Calculated properties

reaction Ir(acac)(CO)2(g) → Ir(s) + 3/2 C2H2(g) + 4 CO(g) + 2 H2(g), acac: acetylacetonate
functional: RPBE//rev-vdW-DF2
remark: this method missed its lab check, putting depositions too far uphill
electronic energy change of the reaction, ΔE: 7.30 eV
Gibbs reaction energy at 200 °C, all gases at 1 bar each: 1.96 eV
Gibbs reaction energy at 300 °C, all gases at 1 bar each: 1.02 eV
Gibbs reaction energy at 400 °C, all gases at 1 bar each: 0.08 eV

CH2C(C)C(C)CH2* on O-precovered Ru(0001), 3.9 O nm⁻², 1.02 nm² cell
functional: optB88-vdW//rev-vdW-DF2
remark: the same calculation in rev-vdW-DF2 missed its lab check on clean surfaces; the layer rearranges into a higher form than its reference, and a lower one may exist
formation energy ΔEf with respect to gaseous CH4 and H2: 6.40 eV
weakening of adsorption relative to the clean surface (positive if weaker): 0.90 eV

diamond cubic Si [Fd-3m], Co on Si's site, charge -1, spin 1, about Cs symmetry, nucleus: Si with 1 Co at 2.31 Å and 3 Si at 2.34 to 2.35 Å, 2.31 Å from the atom with the most spin
functional: hybrid DFT (HSE06)
net spin within the atom's Voronoi cell: 0.053 electrons
l = 0 projected spin population in the atom's PAW sphere: 0.002 electrons
site-projected net spin of p character (PAW sphere): 0.004 electrons
d-orbital spin population in the atom's PAW sphere: 0.002 electrons

MeOH adsorbed on α-cristobalite SiO2(101) with 4.9 Si-CH3 per nm², coverage 0.61 per nm², intact
functional: r2SCAN+rVV10
deformation energy of the surface: 0.03 eV
E_def(adsorbate): 0.01 eV
interaction energy of the strained adsorbate and surface in the distortion/interaction analysis: -0.44 eV
nonlocal correlation contribution to the adsorption energy (dispersion): -0.17 eV
change in zero-point energy upon adsorption: 0.04 eV
ω_max of the adsorbate (harmonic): 3739 cm^-1

I-covered Cu(100) at a coverage of 3.9 I atoms/nm², starting from the clean surface, removal of one surface atom as CuI2(g), 1.01 nm² cell
functional: RPBE//r2SCAN+rVV10
remark: not checked against measurements; an upper bound
ΔE_removal at the most favorable site found, with any ligands drawn from the surface: 3.38 eV

a-InGaZnO4 cooled at a rate of 270 × 10¹² K/s, O atom (bonded to 1 In and 2 Zn; 2.87 Å from the defect) at an O vacancy (charge +2; the missing O was bonded to 1 In, 1 Ga and 1 Zn; nearest metals Zn at 2.1 Å, In at 2.5 Å, Ga at 3.0 Å, Ga at 3.1 Å and Ga at 3.5 Å)
functional: DFT (r2SCAN)
remark: not checked against measurements; a learned potential made the glass; without the cell's charged background, about 0.2 eV higher per unit of positive charge; with the core hole its sign may differ
initial-state ΔBE(O 1s) vs. the O mean in the defect-free film: -0.13 eV
initial-state contribution to the O 1s binding energy shift, referenced to the same atom with no defect present: 0.73 eV

the aqueous equilibrium [Ge(OH)5]⁻ + HF ⇌ [GeF(OH)4]⁻ + H2O
functional: DLPNO-CCSD(T)/CBS//B3LYP-D4 plus ωB97M-V/SMD solvation with no outer waters
remark: not checked against measurements, and ωB97M-V/SMD's mean absolute error on binding constants is 8.1 log units
log10(Keq) at T = 25 °C: 9.8

monoclinic HfO2 [P21/c], S on O's site, on the O site with 3 Hf neighbours at a mean 2.08 Å, net spin 0 μB at charge +6 and 1 μB at charge +5, in a metastable form at charge +6
functional: DFT (r2SCAN)
remark: it has rearranged away from the named sites; the same atoms are lower as another defect; one charge is never the lowest (negative U); an unsure charge correction; one vibration describes it poorly; the host also self-traps holes; such barriers missed their lab check, and real ones can be far lower
classical activation energy for hole capture at charge +5, from the CC diagram: 0.81 eV